Simulation summary

DFT-r2SCAN run on baddeleyite (ZrO2), oxygen-hafnium pair (O(i)–Hf(Zr)), net charge -2 e (remark: such values missed their lab check) finished: O 1s binding energy shift relative to defect-free bulk in the initial-state approximation (single atom 4.2 Å from the defect centre) = -0.58 eV, O 1s binding energy shift relative to defect-free bulk in the initial-state approximation (single atom 5.4 Å from the defect centre) = -0.45 eV